Computed values

compound  symmetry  case  method  remark  result
GeMg$_2$O$_4$  I4/mmm, no. 139  under an applied pressure of 16 GPa  vdW-DF-cx  -  direction-averaged hole mass m$_h$ (harmonic mean) 1.220 m₀
ordered In$_{0.75}$Ga$_{0.25}$S  Cm, no. 8  under biaxial strain of +2% in the (100) plane, other dimensions fixed  rev-vdW-DF2  -  direction-averaged hole mass m$_h$ (harmonic mean) 0.175 m₀; E$_{strain}$ 5.752 meV/atom; average in-plane stress (σ$_{xx}$ + σ$_{yy}$)/2 (tensile > 0) 1.845 GPa
ordered Si$_{0.5}$Ge$_{0.5}$O$_2$  I$\bar{4}$, no. 82  -  GLLB-SC  doubtful  direction-averaged hole mass m$_h$ (harmonic mean) 5.792 m₀
CH$_4$N$_2$Se  Pmc2$_1$, no. 26  -  DFT (LDA)  -  direction-averaged hole mass m$_h$ (harmonic mean) 1.042 m₀
As$_2$CdMg$_2$O$_8$  P$\bar{1}$, no. 2  -  DFT-r2SCAN  doubtful  direction-averaged hole mass m$_h$ (harmonic mean) 3.403 m₀
MgS$_6$SeZn$_6$  R3m, no. 160  under an applied pressure of 0.5 GPa  DFT-r2SCAN  -  direction-averaged hole mass m$_h$ (harmonic mean) 0.470 m₀
Ag$_4$GeS$_6$Si  P1, no. 1  -  MS2  doubtful  direction-averaged hole mass m$_h$ (harmonic mean) 1.529 m₀
Sr2LaTaO6  C2/m  -3% biaxial strain in the (001) plane  DFT-r2SCAN  -  direction-averaged hole mass m$_h$ (harmonic mean) 2.595 m₀; E$_{strain}$ 15.88 meV/atom; average in-plane stress (σ$_{xx}$ + σ$_{yy}$)/2 (tensile > 0) -5.512 GPa